| Crystal | System | Functional | Remark | Result |
|---|---|---|---|---|
| Ru(101̄0) bearing 4.4 terrace F per nm² | etch step *RuF4 + *F → RuF5(g) (the Ru is an adatom, and takes F from the terrace), cell area 0.92 nm² | r²SCAN+rVV10 | not checked against measurements; its electronic state is in doubt; r2SCAN+rVV10's magnetism here may be an artefact | energy change to the adsorbed product in its lowest-energy binding mode found 0.54 eV |
| reaction Hf(NH2)Cp2Cl2* → HfCp2Cl2* + NH2* on Hf/N-terminated HfN(100) | - | r²SCAN+rVV10//rev-vdW-DF2 | this method puts whole depositions too far uphill; an adsorbate's ring lies on the surface, and has nearly left its metal | reaction energy with each species adsorbed separately 1.00 eV |
| otherwise hydrogen-terminated Ge(001) 2x1 surface | reaction Sb(CH3)3(g) → Sb(CH3)2* + CH3* (dissociative adsorption) at the two atoms of one dimer (bare Ge and bare Ge), surface supercell of 2.56 nm² | HSE06-D3(BJ)//r²SCAN+rVV10 with a ωB97M-V cluster correction | not checked against measurements; one fragment hasn't reached its own site; other bonds change too | E(product) − E(separated reactants) -2.16 eV |
| elementary step Si₃H₈* → SiH₃SiH₂* + SiH₃* on NiSi(111) (Ni/Si termination) precovered with 1.3 N,N'-diisopropylacetamidinate per nm² | 1.54 nm² cell, iPr-amd: N,N'-diisopropylacetamidinate | optB88-vdW//rev-vdW-DF2 | not checked against measurements; an adsorbed state may be short-lived; only a state on top of the layer, and a chemisorbed one may have been missed; it may split as it lands | reaction energy with each species adsorbed separately -1.44 eV |